| formula | system | functional | remark | result |
|---|---|---|---|---|
| parallel bilayer of PtSe2 sliding from AbC AbC to AbC BcA stacking | stacking notation starts at the bottom, capitals mark anions | LDA | not checked against measurements; rough, as the gap is nearly or fully closed; the LDA lacks long-range dispersion | interlayer binding energy (in AbC AbC stacking) 20.87 meV/Å² |
| bilayer heterojunction with a HfSe₂ top layer and a polar CuInP₂Se₆ bottom layer | √3×√3/1×1 supercell, twist angle 30°, polar layer strained to match, its polarization pointing toward HfSe₂, which is on its Cu side | r2SCAN+rVV10 | not checked against measurements | interlayer adhesion energy 17.48 meV/Å²; interlayer gap Δz between the interfacial atomic planes 3.210 Å; electrostatic potential difference (top vacuum minus bottom vacuum) 0.301 V; transferred electron density Δn from the polar layer to HfSe₂ 1.81 ×10¹² cm⁻² |